With r2SCAN+U, we obtain for BaMoF$_{5}$ in P2$_{1}$2$_{1}$2$_{1}$ a 5p-projected electron count per Ba site in the occupied bands of 6.0, a DOS-weighted average of E − E$_{VBM}$ over occupied Ba 5p states of -11.51 eV, a 4d-projected electron count per Mo site in the occupied bands of 3.9, a DOS-weighted average of E − E$_{VBM}$ over occupied Mo 4d states of -2.67 eV, a 2p-projected electron count per F site in the occupied bands of 5.7 and a DOS-weighted average of E − E$_{VBM}$ over occupied F 2p states of -4.40 eV.
With r2SCAN meta-GGA, we obtain for TaMnIrZn in I$\bar{4}$m2 a 5d-projected electron count per Ta site in the occupied bands of 4.3, a barycentre of the filled part of the Ta 5d band referenced to the Fermi energy of -3.08 eV, a 3d-projected electron count per Mn site in the occupied bands of 5.7, a barycentre of the filled part of the Mn 3d band referenced to the Fermi energy of -3.07 eV, a 5d-projected electron count per Ir site in the occupied bands of 8.0 and a barycentre of the filled part of the Ir 5d band referenced to the Fermi energy of -3.64 eV.
With r2SCAN meta-GGA, we obtain for VCrFeGe in F$\bar{4}$3m a 4s-projected electron count per Ge site in the occupied bands of 1.3, a barycentre of the filled part of the Ge 4s band referenced to the Fermi energy of -10.47 eV, a 4p-projected electron count per Ge site in the occupied bands of 3.1 and a barycentre of the filled part of the Ge 4p band referenced to the Fermi energy of -4.79 eV.
With r2SCAN+rVV10, we obtain for Tl$_{3}$AsSeS$_{3}$ in P6$_{3}$ a 4p-projected electron count per Se site in the occupied bands of 4.4, a DOS-weighted average of E − E$_{VBM}$ over occupied Se 4p states of -1.77 eV, a 3p-projected electron count per S site in the occupied bands of 4.5 and a DOS-weighted average of E − E$_{VBM}$ over occupied S 3p states of -2.03 eV.
With r2SCAN meta-GGA, we obtain for SrNi4Ge4 in I4/m a 3d-projected electron count per Ni site in the occupied bands of 9.0, a barycentre of the filled part of the Ni 3d band referenced to the Fermi energy of -2.43 eV, a 4s-projected electron count per Ge site in the occupied bands of 1.5, a barycentre of the filled part of the Ge 4s band referenced to the Fermi energy of -9.41 eV, a 4p-projected electron count per Ge site in the occupied bands of 3.0 and a barycentre of the filled part of the Ge 4p band referenced to the Fermi energy of -4.17 eV.
With r2SCAN meta-GGA, we obtain for CuPdSbSe$_{3}$ in P2$_{1}$2$_{1}$2$_{1}$ a 5p-projected electron count per Sb site in the occupied bands of 2.6, a 4p-projected electron count per Se site in the occupied bands of 4.5 and a DOS-weighted average of E − E$_{VBM}$ over occupied Se 4p states of -3.44 eV.
With r2SCAN+U, we obtain for Ba2CeWO6 in P-1 a 5p-projected electron count per Ba site in the occupied bands of 5.9, a DOS-weighted average of E − E$_{VBM}$ over occupied Ba 5p states of -13.78 eV, a 5d-projected electron count per Ce site in the occupied bands of 1.3, a DOS-weighted average of E − E$_{VBM}$ over occupied Ce 5d states of -5.18 eV, a 4f-projected electron count per Ce site in the occupied bands of 1.3 and a DOS-weighted average of E − E$_{VBM}$ over occupied Ce 4f states of -0.49 eV.
Calculations on ZnThN$_{2}$ in R$\bar{3}$m with r2SCAN meta-GGA yield a 3d-projected electron count per Zn site in the occupied bands of 9.9, a DOS-weighted average of E − E$_{VBM}$ over occupied Zn 3d states of -6.57 eV, a 6d-projected electron count per Th site in the occupied bands of 1.7, a DOS-weighted average of E − E$_{VBM}$ over occupied Th 6d states of -2.43 eV, a 5f-projected electron count per Th site in the occupied bands of 0.7 and a DOS-weighted average of E − E$_{VBM}$ over occupied Th 5f states of -1.30 eV.
Calculations on LiMoSb2O8 in Cmmm with r2SCAN+U yield a 4d-projected electron count per Mo site in the occupied bands of 3.5, a DOS-weighted average of E − E$_{VBM}$ over occupied Mo 4d states of -4.92 eV, a 5s-projected electron count per Sb site in the occupied bands of 0.7, a DOS-weighted average of E − E$_{VBM}$ over occupied Sb 5s states of -9.64 eV, a 5p-projected electron count per Sb site in the occupied bands of 1.0 and a DOS-weighted average of E − E$_{VBM}$ over occupied Sb 5p states of -6.21 eV.
Calculations on GdZrSb in I4/mmm with r2SCAN+rVV10 yield a 5s-projected electron count per Sb site in the occupied bands of 1.4, a barycentre of the filled part of the Sb 5s band referenced to the Fermi energy of -10.01 eV, a 5p-projected electron count per Sb site in the occupied bands of 3.7 and a barycentre of the filled part of the Sb 5p band referenced to the Fermi energy of -3.31 eV.
Calculations on Na$_{2}$AgSb in Cmcm with r2SCAN+rVV10 yield a 4d-projected electron count per Ag site in the occupied bands of 9.9, a DOS-weighted average of E − E$_{VBM}$ over occupied Ag 4d states of -4.35 eV, a 5s-projected electron count per Sb site in the occupied bands of 1.7, a DOS-weighted average of E − E$_{VBM}$ over occupied Sb 5s states of -8.62 eV, a 5p-projected electron count per Sb site in the occupied bands of 4.5 and a DOS-weighted average of E − E$_{VBM}$ over occupied Sb 5p states of -1.44 eV.
With r2SCAN meta-GGA, we obtain for VMoSb$_{4}$ in Cm a 5p-projected electron count per Sb site in the occupied bands of 3.3 and a barycentre of the filled part of the Sb 5p band referenced to the Fermi energy of -3.72 eV.
Calculations on C9H10N2S in P-1 with r2SCAN+rVV10 yield a 3p-projected electron count per S site in the occupied bands of 4.3 and a DOS-weighted average of E − E$_{VBM}$ over occupied S 3p states of -1.38 eV.
Calculations on Tl3CmS3 in P21/m with r2SCAN+rVV10 yield a 3p-projected electron count per S site in the occupied bands of 4.6 and a DOS-weighted average of E − E$_{VBM}$ over occupied S 3p states of -2.07 eV.
Calculations on BaBi(CO3)2 in C2/c with r2SCAN meta-GGA yield a 5p-projected electron count per Ba site in the occupied bands of 6.0, a barycentre of the filled part of the Ba 5p band referenced to the Fermi energy of -12.82 eV, a 6s-projected electron count per Bi site in the occupied bands of 1.9, a barycentre of the filled part of the Bi 6s band referenced to the Fermi energy of -10.80 eV, a 6p-projected electron count per Bi site in the occupied bands of 1.8 and a barycentre of the filled part of the Bi 6p band referenced to the Fermi energy of -3.64 eV.
With r2SCAN meta-GGA, we obtain for Ti$_{6}$PtSn in Pm$\bar{3}$ a 3d-projected electron count per Ti site in the occupied bands of 3.0, a barycentre of the filled part of the Ti 3d band referenced to the Fermi energy of -1.20 eV, a 5d-projected electron count per Pt site in the occupied bands of 8.8, a barycentre of the filled part of the Pt 5d band referenced to the Fermi energy of -3.94 eV, a 5s-projected electron count per Sn site in the occupied bands of 1.3 and a barycentre of the filled part of the Sn 5s band referenced to the Fermi energy of -8.40 eV.
With r2SCAN meta-GGA, we obtain for Nb$_{9}$W in P2$_{1}$/m a 4d-projected electron count per Nb site in the occupied bands of 4.2, a barycentre of the filled part of the Nb 4d band referenced to the Fermi energy of -1.70 eV, a 5d-projected electron count per W site in the occupied bands of 4.9 and a barycentre of the filled part of the W 5d band referenced to the Fermi energy of -1.96 eV.
Calculations on Zr$_{3}$RuB$_{7}$ in Cmcm with r2SCAN meta-GGA yield a 4d-projected electron count per Zr site in the occupied bands of 2.9, a barycentre of the filled part of the Zr 4d band referenced to the Fermi energy of -3.41 eV, a 4d-projected electron count per Ru site in the occupied bands of 7.0, a barycentre of the filled part of the Ru 4d band referenced to the Fermi energy of -3.92 eV, a 2p-projected electron count per B site in the occupied bands of 2.5 and a barycentre of the filled part of the B 2p band referenced to the Fermi energy of -5.00 eV.
Calculations on Sc$_{2}$Co$_{3}$Ge$_{5}$ in Cmc2$_{1}$ with r2SCAN meta-GGA yield a 4p-projected electron count per Ge site in the occupied bands of 2.9 and a barycentre of the filled part of the Ge 4p band referenced to the Fermi energy of -3.64 eV.
With r2SCAN+rVV10, we obtain for Cs2Se2S in Cmc21 a 5p-projected electron count per Cs site in the occupied bands of 6.0, a DOS-weighted average of E − E$_{VBM}$ over occupied Cs 5p states of -8.38 eV, a 4p-projected electron count per Se site in the occupied bands of 4.7, a DOS-weighted average of E − E$_{VBM}$ over occupied Se 4p states of -1.80 eV, a 3p-projected electron count per S site in the occupied bands of 4.3 and a DOS-weighted average of E − E$_{VBM}$ over occupied S 3p states of -3.51 eV.
Calculations on C19H11Cl2N3O2S in P-1 with r2SCAN+rVV10 yield a 2p-projected electron count per N site in the occupied bands of 3.2, a DOS-weighted average of E − E$_{VBM}$ over occupied N 2p states of -5.50 eV, a 3p-projected electron count per S site in the occupied bands of 3.9, a DOS-weighted average of E − E$_{VBM}$ over occupied S 3p states of -3.64 eV, a 3p-projected electron count per Cl site in the occupied bands of 5.0 and a DOS-weighted average of E − E$_{VBM}$ over occupied Cl 3p states of -3.43 eV.
Calculations on Ba2RhAg2 in C2/m with r2SCAN meta-GGA yield a 5p-projected electron count per Ba site in the occupied bands of 6.0, a barycentre of the filled part of the Ba 5p band referenced to the Fermi energy of -13.91 eV, a 4d-projected electron count per Rh site in the occupied bands of 9.0, a barycentre of the filled part of the Rh 4d band referenced to the Fermi energy of -1.37 eV, a 4d-projected electron count per Ag site in the occupied bands of 9.9 and a barycentre of the filled part of the Ag 4d band referenced to the Fermi energy of -4.77 eV.
With r2SCAN meta-GGA, we obtain for Pd8Au2Al in C2/m a 4d-projected electron count per Pd site in the occupied bands of 9.3, a barycentre of the filled part of the Pd 4d band referenced to the Fermi energy of -2.46 eV, a 5d-projected electron count per Au site in the occupied bands of 9.7, a barycentre of the filled part of the Au 5d band referenced to the Fermi energy of -4.04 eV, a 3p-projected electron count per Al site in the occupied bands of 1.9 and a barycentre of the filled part of the Al 3p band referenced to the Fermi energy of -3.85 eV.
With r2SCAN meta-GGA, we obtain for LuFe$_{4}$Ge$_{2}$ in P4$_{2}$/mnm a 4s-projected electron count per Ge site in the occupied bands of 1.4, a barycentre of the filled part of the Ge 4s band referenced to the Fermi energy of -9.58 eV, a 4p-projected electron count per Ge site in the occupied bands of 3.3 and a barycentre of the filled part of the Ge 4p band referenced to the Fermi energy of -3.71 eV.
With r2SCAN meta-GGA, we obtain for BaAg$_{2}$Bi$_{2}$O$_{6}$ in C2/m a 4d-projected electron count per Ag site in the occupied bands of 9.7, a barycentre of the filled part of the Ag 4d band referenced to the Fermi energy of -3.12 eV, a 5p-projected electron count per Ba site in the occupied bands of 5.9, a barycentre of the filled part of the Ba 5p band referenced to the Fermi energy of -11.94 eV, a 6s-projected electron count per Bi site in the occupied bands of 1.5 and a barycentre of the filled part of the Bi 6s band referenced to the Fermi energy of -9.36 eV.
Calculations on Ba$_{2}$Au$_{3}$Ga$_{5}$ in Ibam with r2SCAN meta-GGA yield a 4p-projected electron count per Ga site in the occupied bands of 2.4 and a barycentre of the filled part of the Ga 4p band referenced to the Fermi energy of -2.90 eV.
With r2SCAN meta-GGA, we obtain for SrB2Se4 in P21/c a 2p-projected electron count per B site in the occupied bands of 2.3, a 4p-projected electron count per Se site in the occupied bands of 4.5 and a DOS-weighted average of E − E$_{VBM}$ over occupied Se 4p states of -2.72 eV.
With r2SCAN meta-GGA, we obtain for Ba$_{2}$In$_{2}$O$_{5}$ (barium indate) in Ima2 a 5p-projected electron count per Ba site in the occupied bands of 5.9, a DOS-weighted average of E − E$_{VBM}$ over occupied Ba 5p states of -10.81 eV, a 5s-projected electron count per In site in the occupied bands of 0.6, a DOS-weighted average of E − E$_{VBM}$ over occupied In 5s states of -5.08 eV, a 5p-projected electron count per In site in the occupied bands of 0.8 and a DOS-weighted average of E − E$_{VBM}$ over occupied In 5p states of -3.00 eV.
Calculations on Sc$_{6}$Ru$_{7}$Ga$_{16}$ in Fm$\bar{3}$m with r2SCAN meta-GGA yield a 4p-projected electron count per Ga site in the occupied bands of 2.1 and a barycentre of the filled part of the Ga 4p band referenced to the Fermi energy of -3.50 eV.
Calculations on La2AgAl7 in P4mm with r2SCAN meta-GGA yield a 3p-projected electron count per Al site in the occupied bands of 2.2 and a barycentre of the filled part of the Al 3p band referenced to the Fermi energy of -3.34 eV.
Calculations on Ca5Pd2Sb in I4/mcm with r2SCAN meta-GGA yield a 4d-projected electron count per Pd site in the occupied bands of 9.7, a barycentre of the filled part of the Pd 4d band referenced to the Fermi energy of -2.96 eV, a 5s-projected electron count per Sb site in the occupied bands of 1.8, a barycentre of the filled part of the Sb 5s band referenced to the Fermi energy of -9.48 eV, a 5p-projected electron count per Sb site in the occupied bands of 4.9 and a barycentre of the filled part of the Sb 5p band referenced to the Fermi energy of -2.64 eV.
With r2SCAN+U+rVV10, we obtain for Cs$_{3}$CoCl$_{7}$ in P2$_{1}$/c a 5p-projected electron count per Cs site in the occupied bands of 6.0, a DOS-weighted average of E − E$_{VBM}$ over occupied Cs 5p states of -6.19 eV, a 3d-projected electron count per Co site in the occupied bands of 7.2, a DOS-weighted average of E − E$_{VBM}$ over occupied Co 3d states of -3.79 eV, a 3p-projected electron count per Cl site in the occupied bands of 5.5 and a DOS-weighted average of E − E$_{VBM}$ over occupied Cl 3p states of -1.56 eV.